| Compound | Case | Method | Remark | Magnitude of the vacuum-level step across the film [eV] | ΔIP vs. bare film (bulk VBM reference, mean of both surfaces) [eV] |
|---|---|---|---|---|---|
| vacuum-separated HfO2 (010) slab containing 6 cation planes and constructed from the nonpolar orthorhombic structure (space group Pbcn) | orientation given for a 4.9 × 5.7 × 5.2 Å bulk cell, each surface carrying 2 adsorbed H2O per 25 Å² | HSE06 on r2SCAN+rVV10 geometries | not checked against measurements; it may have no barrier to the lower form; sensitive to the arrangement of H; only metastable | 0.03 | -1.06 |